Simulation summary

formula & symmetry & theory & remark & mixing enthalpy with respect to Fdd2 NaLiH4N2 and Fdd2 AgLiH4N2 [meV atom⁻¹] \\
\hline
Li2AgNaH8N4 & No. 5 & r2SCAN & doubtful: it includes the strain energy of another functional's geometry & 1.575 \\